First-principles data

According to GLLB-SC, the (10-11) surface of SrCd2As2 in P-3m1 (thickness t = 6.8 Å) has a calculated band gap of 1.7 eV.